Calculated properties

| compound | symmetry | case | functional | remark | result |
|---|---|---|---|---|---|
| V4Cr(10-11) surface | R-3m, #166 | 6.9 Å thick layer | r²SCAN+rVV10 | - | density of states N(E) averaged over approximately E_F ± 0.2 eV 1.242 states/eV per atom |
| Fe2CoNi3 | P-3m1 | (10-10) surface, 6.4 Å film | HSE06 | doubtful: the cells may be in different spin or electronic states, so their differences needn't come from the stated change | density of states N(E) averaged over approximately E_F ± 0.2 eV 0.279 states/eV per atom; spin polarization around the Fermi energy -16.61 %; highest spin magnetic moment among all atomic sites 3.309 μ_B |
| YbGa | Pm-3m, #221 | - | HSE06 | - | density of states N(E) averaged over approximately E_F ± 0.2 eV 0.353 states/eV per atom; average band velocity magnitude at E_F 10.48 10⁵ m/s |
| rutile vanadium dioxide(1 0 1) surface | - | 11.9 Å thick layer | HSE03 | - | density of states N(E) averaged over approximately E_F ± 0.2 eV 0.124 states/eV per atom; spin polarization around the Fermi energy 100 %; highest spin magnetic moment among all atomic sites 1.190 μ_B |
| Ru4Pt3 | I4/mmm | (110) surface, 5.7 Å film | PBEsol | - | density of states N(E) averaged over approximately E_F ± 0.2 eV 1.118 states/eV per atom |
| Ir4RhAl5(1 1 0) surface | P4/mmm, #123 | 6.3 Å thick layer | LDA | doubtful | density of states N(E) averaged over approximately E_F ± 0.2 eV 0.468 states/eV per atom |
| BaHfAu2Ga2 | P-6m2, #187 | - | PBEsol | - | density of states N(E) averaged over approximately E_F ± 0.2 eV 0.502 states/eV per atom; modulus of rigidity (Hill average) 37.70 GPa; E_Hill 98.10 GPa; c11 175.8 GPa; c12 87.94 GPa; c13 34.16 GPa |
| ScHfTe4 | P2/m, #10 | nanosheet, N = 2 layers | r2SCAN | - | density of states N(E) averaged over approximately E_F ± 0.2 eV 0.392 states/eV per atom |
| HfV2Ga4(1 0 1) surface | I4/mmm, #139 | 4.0 Å thick layer | vdW-DF3-opt1 | - | density of states N(E) averaged over approximately E_F ± 0.2 eV 1.050 states/eV per atom |
| Ta3Mo | - | (001) slab, ~11 Å thick ({332} of the parent cubic lattice), outermost Ta replaced by Nb | PBEsol | - | density of states N(E) averaged over approximately E_F ± 0.2 eV 0.895 states/eV per atom |
| Rh5Cu | P4/mmm | - | r²SCAN+rVV10+SOC | - | density of states N(E) averaged over approximately E_F ± 0.2 eV 1.253 states/eV per atom |
| L12 TaRh3 | - | - | LDA | - | density of states N(E) averaged over approximately E_F ± 0.2 eV 0.533 states/eV per atom; average band velocity magnitude at E_F 5.293 10⁵ m/s |
| Zr4C3P(11-20) surface | R-3m, #166 | 5.1 Å thick layer | vdW-DF-cx | - | density of states N(E) averaged over approximately E_F ± 0.2 eV 0.512 states/eV per atom |
| BaIr(11-20) surface | R-3m, #166 | 8.7 Å thick layer | HSEsol | - | density of states N(E) averaged over approximately E_F ± 0.2 eV 0.331 states/eV per atom; spin polarization around the Fermi energy -20.38 %; highest spin magnetic moment among all atomic sites 0.545 μ_B |
| MgAu8Al2(1 1 0) surface | C2/m, #12 | 7.7 Å thick layer | r2SCAN | doubtful | density of states N(E) averaged over approximately E_F ± 0.2 eV 0.280 states/eV per atom |
| AuIn8(1 1 0) surface | I4/mmm, #139 | 13.9 Å thick layer | MS-B86bl | - | density of states N(E) averaged over approximately E_F ± 0.2 eV 0.407 states/eV per atom |
| Zn2SnAs3 | Cc | (010) surface, 12.2 Å film | r2SCAN | - | density of states N(E) averaged over approximately E_F ± 0.2 eV 0.435 states/eV per atom |
| Nb4V2Mo3 | P-3m1, #164 | - | HSE06 | - | density of states N(E) averaged over approximately E_F ± 0.2 eV 0.861 states/eV per atom |
| SrPtCuAl5(0 1 0) surface | Imm2, #44 | 7.3 Å thick layer | HSE06 | doubtful | density of states N(E) averaged over approximately E_F ± 0.2 eV 0.509 states/eV per atom |
| LaIn3Bi2 | C2/c | (001) surface, 18.4 Å film | WC | - | density of states N(E) averaged over approximately E_F ± 0.2 eV 0.445 states/eV per atom |
| Rh7Pt2(0001) surface | P-31m, #162 | 13.2 Å thick layer | PBEsol | - | density of states N(E) averaged over approximately E_F ± 0.2 eV 1.550 states/eV per atom |
| HfTiCu | P4/nmm, #129 | - | HSEsol | - | density of states N(E) averaged over approximately E_F ± 0.2 eV 0.371 states/eV per atom |
| Pd4Ni | - | (001) slab, ~9 Å thick ({100} of the parent cubic lattice), outermost Pd replaced by Au | SCAN+rVV10 | - | density of states N(E) averaged over approximately E_F ± 0.2 eV 0.604 states/eV per atom; spin polarization around the Fermi energy -51.36 %; highest spin magnetic moment among all atomic sites 1.084 μ_B |
| HgTl(1 1 0) surface | Pm-3m, #221 | 5.3 Å thick layer | vdW-DF | - | density of states N(E) averaged over approximately E_F ± 0.2 eV 0.715 states/eV per atom |
| TaTi4C5 | I4/m | (001) surface, 6.5 Å film | r2SCAN | - | density of states N(E) averaged over approximately E_F ± 0.2 eV 0.182 states/eV per atom |
| YScCu2 | P4/mmm | (110) surface, 7.0 Å film | PBEsol | - | density of states N(E) averaged over approximately E_F ± 0.2 eV 0.962 states/eV per atom |
| YbCuBi(10-10) surface | P6_3mc, #186 | 7.9 Å thick layer | v2-sregTM | - | density of states N(E) averaged over approximately E_F ± 0.2 eV 0.129 states/eV per atom |
| ZrRh5Al4 | - | (101) slab, ~9 Å thick, indexed on the ordered crystal's axes, outermost Al replaced by Mg | r2SCAN | - | density of states N(E) averaged over approximately E_F ± 0.2 eV 0.433 states/eV per atom |
| CoV | Pm-3m | - | r2SCAN | - | density of states N(E) averaged over approximately E_F ± 0.2 eV 0.503 states/eV per atom; average band velocity magnitude at E_F 3.117 10⁵ m/s; spin polarization around the Fermi energy 68.29 %; highest spin magnetic moment among all atomic sites 1.551 μ_B |
| ZrNbRuC(11-20) surface | P-6m2, #187 | 6.2 Å thick layer | PBEsol | - | density of states N(E) averaged over approximately E_F ± 0.2 eV 0.608 states/eV per atom |
| La2Pt3PdSn2(11-20) surface | P3m1, #156 | 4.6 Å thick layer | PBEsol | - | density of states N(E) averaged over approximately E_F ± 0.2 eV 0.586 states/eV per atom |
| Hf2Rh6C(1 1 1) surface | Fm-3m, #225 | 13.7 Å thick layer | PBEsol | - | density of states N(E) averaged over approximately E_F ± 0.2 eV 0.867 states/eV per atom |